{"formula": "initially bare Si(111), with adatoms and rest atoms (2×2), after adsorbing 7.8 HCl per nm²", "case": "1.53 nm² cell", "xc": "r2SCAN+rVV10", "remark": "a rebuilt layer, which a real surface needn't reach; from a provisional projection", "mean ICOHP of the intact Si–Si back bonds before modification, for surface Si bonded to 1 H of the added atoms [eV]": -5.19, "back-bond strength as mean ICOHP after modification, intact Si–Si bonds of surface Si bonded to 1 added H [eV]": -5.57}